DFT results

CaCoRuO6 (P312) by HSE06 hybrid DFT → calculated band gap 1.12 eV